Calculations on Ge with r2SCAN yield a computed smallest direct band-gap energy Eg,dir of 0.34 eV.